{"formula": "VWP", "sg": "Pnma", "xc": "r²SCAN", "ρ_calc [g/cc]": 11.15, "formation energy with respect to competing phases [meV per atom]": 134, "atomisation energy per atom [eV atom⁻¹]": 5.83, "N(E_F) [per eV per atom]": 0.72}
{"formula": "NaNbS2", "sg": "P63/mmc", "xc": "r²SCAN", "ρ_calc [g/cc]": 4.18, "formation energy with respect to competing phases [meV per atom]": -53, "atomisation energy per atom [eV atom⁻¹]": 4.79}
{"formula": "NaLiGa2S4", "sg": "I-4", "xc": "r²SCAN+rVV10", "ρ_calc [g/cc]": 2.90, "atomisation energy per atom [eV atom⁻¹]": 3.78}
{"formula": "ScNi", "sg": "Cmcm", "xc": "LDA", "ρ_calc [g/cc]": 5.64, "N(E_F) [per eV per atom]": 0.73}
{"formula": "YPd2Cd3", "sg": "P6/mmm", "xc": "PBE", "ρ_calc [g/cc]": 8.39, "formation energy with respect to competing phases [meV per atom]": 70, "atomisation energy per atom [eV atom⁻¹]": 2.75, "N(E_F) [per eV per atom]": 0.62}
{"formula": "NaBeF3", "sg": "R-3c", "xc": "r²SCAN+rVV10", "ρ_calc [g/cc]": 2.49, "formation energy with respect to competing phases [meV per atom]": 83, "atomisation energy per atom [eV atom⁻¹]": 4.81}
{"formula": "NaLaCdAs2", "sg": "Cmc21", "xc": "r²SCAN+rVV10", "ρ_calc [g/cc]": 5.78, "atomisation energy per atom [eV atom⁻¹]": 3.55}
{"formula": "KNaMg2As2", "sg": "P4mm", "xc": "r²SCAN+rVV10", "ρ_calc [g/cc]": 2.92, "formation energy with respect to competing phases [meV per atom]": 16, "atomisation energy per atom [eV atom⁻¹]": 2.77}